Simulation summary

Q: What does DFT-r2SCAN give for Na2Sn5Bi (I4/mmm) (remark: doubtful: the cell and its end members may not have kept one structure)?
A: The mixing energy relative to NaSn3 and NaBi3 in the Pm-3m structure is -2.829 meV per atom.